DFT results

Crystal	Method	Remark	Result
cubic CdTe(110) with a cubic antiperovskite Na₃OCl(100) overlayer	r²SCAN+rVV10	-	work of separation 0.76 J/m²; shortest distance across 2.20 Å; interface dipole -1.55 eV
orthorhombic Mo₂C(101) with a tetragonal Pt₂Si(101) overlayer	r²SCAN+rVV10	-	work of separation 3.26 J/m²; shortest distance across 2.03 Å; contact potential 0.68 eV
P-3m1 Sb2Te(0001) on Pm-3m VTc(111)	r²SCAN+rVV10	-	work of separation 3.09 J/m²; shortest distance across 2.68 Å; contact potential -0.02 eV
I4/mmm Hf3Te2(001) on Fd-3m ZrMo2(100)	r²SCAN+rVV10	-	work of separation 1.98 J/m²; shortest distance across 2.77 Å; contact potential 0.44 eV
post-perovskite CaPtO₃(010) with an orthorhombic Ba₃P₄(010) overlayer	r²SCAN+rVV10	-	work of separation 2.70 J/m²; shortest distance across 1.70 Å; interface dipole -4.45 eV
orthorhombic Ca₂SnO₄(111) with a hexagonal WC(101̄0) overlayer	r²SCAN+rVV10	this method failed a lab check: work of separation	work of separation 1.30 J/m²
tetragonal AgAlS₂(101) with a tetragonal BaHfN₂(001) overlayer	r²SCAN+rVV10	-	work of separation 0.99 J/m²; shortest distance across 2.05 Å; interface dipole -2.46 eV
tetragonal InGaAs₂(100) [zincblende (110)] with a hexagonal BaAgP(101̄0) overlayer	r²SCAN+rVV10	-	work of separation 0.74 J/m²; shortest distance across 2.36 Å; interface dipole -0.82 eV
monoclinic ScTaO₄(010) with a cubic TaC(100) overlayer	r²SCAN+rVV10	this method failed a lab check: work of separation	work of separation 1.13 J/m²
monoclinic HgCdO₂(100) with a hexagonal NbB₂(112̄0) overlayer	r²SCAN+rVV10	this method failed a lab check: work of separation	work of separation 2.29 J/m²
monoclinic MoO₂(010) with a CuAu-I-type MnPt(101) overlayer	r²SCAN+rVV10	-	work of separation 1.54 J/m²; shortest distance across 1.94 Å; contact potential -1.17 eV
ζ-Fe2N-type W₂C(010) with a D8m W₅Si₃(101) overlayer	r²SCAN+rVV10	-	work of separation 5.38 J/m²; shortest distance across 1.97 Å; contact potential 0.05 eV
R-3m Bi2Te3(0001) on P6322 BaAl2O4(0001)	r²SCAN+rVV10	-	work of separation 0.35 J/m²; shortest distance across 3.04 Å; interface dipole -0.32 eV
tetragonal ZnCN₂(110) with a tetragonal NbAs(103) overlayer	r²SCAN+rVV10	this method failed a lab check: work of separation	work of separation 0.49 J/m²
Ba(110) on Al-terminated LiAlO₂(101)	r²SCAN+rVV10	this method failed a lab check: a work of adhesion's change between two substrates	work of separation 1.78 J/m²; work of adhesion (at most twice the metal's surface energy) 0.80 J/m²; contact angle 0 degrees
orthorhombic AgCuS(010) with a tetragonal NbPd₃(001) overlayer	r²SCAN+rVV10	this method failed a lab check: work of separation	work of separation 3.07 J/m²
hexagonal WN(0001) with an orthorhombic TiGe₂(010) overlayer	r²SCAN+rVV10	-	work of separation 4.74 J/m²; shortest distance across 2.53 Å; contact potential -0.59 eV
Pm-3m TlBr(100) on I-42m Cu2CdSiTe4(001)	r²SCAN+rVV10	-	work of separation 0.23 J/m²; shortest distance across 2.80 Å; interface dipole -0.26 eV
Cu3Au-type NbIr₃(111) with a cubic LuMg(111) overlayer	r²SCAN+rVV10	-	work of separation 4.16 J/m²; shortest distance across 2.67 Å; contact potential -2.24 eV
F-43m SiGe(110) on P213 RuSi(110)	r²SCAN+rVV10	-	work of separation 2.73 J/m²; shortest distance across 2.37 Å; interface dipole -0.47 eV
cubic Mg₃NF₃(100) with an orthorhombic TaNi₃(001) overlayer	r²SCAN+rVV10	this method failed a lab check: work of separation	work of separation 1.53 J/m²
orthorhombic GeS(100) with a trigonal Ge₂Sb₂Te₅(0001) overlayer	r²SCAN+rVV10	-	work of separation 0.33 J/m²; shortest distance across 3.65 Å; interface dipole -0.02 eV
NaCl-type NdSb(100) with an orthorhombic SrSn(111) overlayer	r²SCAN+rVV10	-	work of separation 0.83 J/m²; shortest distance across 3.00 Å; contact potential -0.50 eV
Ir(001) on AlN(101̄0)	r²SCAN+rVV10	this method failed its lab check	work of separation 3.22 J/m²; work of adhesion (at most twice the metal's surface energy) 3.22 J/m²; contact angle 95 degrees